Calculated properties

r2SCAN+rVV10 gives the AgMo2AsS3(010) surface (Pm, #6) a surface energy of 1.31 J/m2.
r²SCAN gives BaRh2Si2 (I4/mmm) a density of 6.43 g/cm³, an energy above competing phases of 20 meV/atom, a cohesive energy of 5.39 eV/atom and a states at Fermi level of 0.23 per eV per atom.
r²SCAN predicts that Sc2ZrTc (Cmcm, #63) has a bulk modulus of 88 GPa.
derived from diffusion Monte Carlo on cohesion (with LDA's fixed nodes) and from the RPA on formation and cohesion (on r2SCAN's orbitals) gives SiO2 (P3121) a shortfall of the RPA's cohesive energy of 0.31 eV per atom.
PBEsol-1/2 predicts that InAl2As3 (Imm2, #44) has an excess of the least direct gap over the band gap in PBEsol-1/2 of 0.00 eV.
r²SCAN gives RuOs2O6 (P42/mnm, #136) a shear modulus of 108 GPa and a Young's modulus of 287 GPa.
r2SCAN+U gives Ni3SiO5 (P-1) (remark: the magnetic order is undecided) a net moment of 0.11 μB/atom.
G0W0@HSE06 with spin-orbit coupling gives Bi2Ge2Se5 (P-3m1, #164) (start: HSE06) a margin of the class by G0W0 of 0.42 eV and an inversion energy by G0W0 (negative if inverted) of 0.42 eV.